We ran AM05 on MoLiRbO₄ in P31c, No. 159 and found that its calculated smallest direct gap is 4.769 eV. We ran TASK on UO₂Cl₂ in R-3m, No. 166 and found that its calculated smallest direct gap is 2.689 eV. When Hg₂Pb₂SSe₃ in P3m1, No. 156 is calculated with HSE12, the calculated smallest direct gap is 1.333 eV. When ScSb3Se4Te2 in Cm is calculated with mTASK, the calculated smallest direct gap is 1.452 eV. We ran PBE0-1/3+SOC on ZnPb₂S₃ in I4/mmm, No. 139 and found that its calculated smallest direct gap is 2.495 eV. We ran DFT-PBEsol on NaSbV₄O₁₂ in P-1, No. 2 (+2% equibiaxial strain in (001)) and found that its calculated smallest direct gap is 1.599 eV. When RbIF in I4/mmm, No. 139 (at the lattice parameters of CsIF) is calculated with PBE0, the calculated smallest direct gap is 3.453 eV. When RaLi₂SiSe₄ in I-42m, No. 121 is calculated with sX-LDA, the calculated smallest direct gap is 2.458 eV and the hole mass (harmonic mean over directions) is 0.737 m_e. We ran DFT-HSE06 on Zn₄SeSTe₂ in I-4, No. 82 and found that its calculated smallest direct gap is 2.340 eV. We ran DFT-r2SCAN on ZnHgSe₂ in Cm, No. 8 (uniaxial strain ε = +1.5% along [11-20]) and found that its calculated smallest direct gap is 0.183 eV. When thortveitite-type V₂Zn₂O₇ (+3.6% [010]/[100] shear strain) is calculated with DFT-HSE06, the calculated smallest direct gap is 4.083 eV, the hole mass (harmonic mean over directions) is 1.893 m_e, the energy relative to the unstrained cell is -6.563 meV/atom and the shear stress is -1.220 GPa. We ran HSE06+D3(BJ) on P₂S₃ in Pnma, No. 62 and found that its calculated smallest direct gap is 1.574 eV.